First-principles data

When a (110)-oriented surface of Na$_3$Pb$_2$ (C2/m) (film 10.1 angstroms in thickness) is calculated with DFT-LDA, the surface energy γ is 0.22 J/m^2. When a (110)-oriented surface of SnTe$_4$W (Imma) (film 5.6 angstroms in thickness) is calculated with r2SCAN meta-GGA, the surface energy γ is 0.15 J/m^2.